First-principles data

Calculations on the dilute point defect N_Se in stannite Cu2HgSnSe4 with r2SCAN (remark: with a chemical potential of -0.53 eV for the replaced atom) yield a solution energy E_sol (elemental solute reference) of 1.98 eV.